When Ac4Al3FeO12 (space group No. 166) is calculated with r2SCAN+U, the shear modulus is 125 GPa and the Young's modulus is 310 GPa.
We ran r2SCAN+rVV10 on AsTc2V (space group No. 225) and found that its volume is 14 Å³ per atom.
When Mg2N5Zr3 (space group No. 139) is calculated with DFT (PBEsol), the bulk modulus is 225 GPa.
When Be7HgTe8 (space group No. 1) is calculated with DFT (r2SCAN), the magnetic moment is 0.0 μB per atom.
We ran an estimate of Ce³⁺'s light (r2SCAN+U ΔSCF and a learned potential's force constants, scaled to measurement) on B3LuO9Sr3 (space group No. 36) (remark: in a strongly distorted host) and found that its estimated energy of Ce³⁺'s 5d-4f emission is 2.70 eV.
When MgZrBi (space group P4/nmm) is calculated with r2SCAN+rVV10, the volume is 24 Å³ per atom.
We ran r2SCAN+rVV10 on Na8Au2Te5Cl30 (space group P-1) and found that its volume is 27 Å³ per atom.
We ran hybrid DFT (HSE06) on O4PbSi (space group No. 141) and found that its calculated band gap is 2.0 eV.
When CuKS3Zr (space group No. 63) is calculated with DFT (r2SCAN), the density is 3.71 g/cm³, the energy above competing phases is -73 meV/atom and the cohesive energy is 4.71 eV/atom.
When a (100)-oriented surface of ordered AlSb0.5As0.5 (space group No. 31) is calculated with r2SCAN+rVV10, the surface energy is 0.7 J/m².
We ran r2SCAN+rVV10 on NaSbN2 (space group R-3m) and found that its calculated least direct gap is 2.52 eV.
We ran r2SCAN+rVV10 on Cd20Li3Se24V (space group No. 146) and found that its shear modulus is 12 GPa and its Young's modulus is 33 GPa.
We ran hybrid DFT (HSE06) on RbNdMo2O8 (space group Pbcn) (remark: 4f levels left out) and found that its calculated band gap is 5.1 eV.
When Ba2CaI2O2 (space group No. 139) is calculated with DFT (r2SCAN), the volume is 28 Å³ per atom.
When C12GeSi11 (space group No. 157) is calculated with DFT (r2SCAN), the volume is 10 Å³ per atom.
When Al6O13Sr4 (space group No. 217) is calculated with DFT (r2SCAN), the volume is 16 Å³ per atom.
When B3HNSc3 (space group No. 166) is calculated with DFT (r2SCAN), the magnetic moment is 0.0 μB per atom.
We ran DFT (r2SCAN) on CoSiW4 (space group No. 125) and found that its largest atomic moment is 0.53 μB, its magnetisation is 0.00 T, its size of the spin polarisation at Fermi level is 0.00 % and its lead of parallel spins over the best other order is -4.5 meV per magnetic atom.
When palmierite-type strontium phosphate is calculated with hybrid DFT (HSE06), the magnetic moment is 0.0 μB per atom.
When Co7Fe3 (space group No. 166) is calculated with DFT (r2SCAN), the magnetic moment is 2.2 μB per atom.
We ran DFT (r2SCAN) on a (10-2)-oriented surface of O4PtRh (space group No. 10) and found that its work function is 6.2 eV.
When FeNiSi (space group No. 62) (non-spin-polarized) is calculated with DFT (r2SCAN), the density is 7.52 g/cm³, the cohesive energy is 4.83 eV/atom and the states at Fermi level is 0.836 per eV per atom.
When Zn3BN3 (space group P63/m) is calculated with DFT (r2SCAN), the calculated least direct gap is 1.89 eV.
When ScSiTe3 (space group No. 148) is calculated with HSE06+D3, the magnetic moment is 0.0 μB per atom.
We ran r2SCAN+rVV10 on La3AgSb2Te2 (space group Cc) and found that its magnetic moment is 0.0 μB per atom.
When a neutral vacancy on the Se sublattice (V_Se) in InSe3 (space group No. 1) (at the Se-rich extreme) is calculated with r2SCAN+rVV10, the formation energy is 0.1 eV.
We ran hybrid DFT (HSE06) on CuInAsO3I (space group P-1) and found that its calculated least direct gap is 2.19 eV and its calculated band gap with spin-orbit coupling is 1.92 eV.
When a (112)-oriented surface of AuPd (space group No. 141) is calculated with DFT (r2SCAN), the surface energy is 1.2 J/m².
We ran r2SCAN+rVV10 on the (110) surface of Ta (space group Im-3m) and found that its surface energy is 2.9 J/m². Measurements on Ta (bcc, Im-3m) find a mean surface energy of 2.8 J/m².
We ran DFT (r2SCAN) on the (0001) surface of NaMo3N4 (space group P-3m1) and found that its work function is 2.4 eV.
We ran hybrid DFT (HSE06) on LiZnAlAs2 (space group P-4m2) and found that its volume is 19 Å³ per atom.
We ran DFT (r2SCAN) on Cu6Au3Si (space group C2/m) and found that its formation energy is 0.0 eV per atom.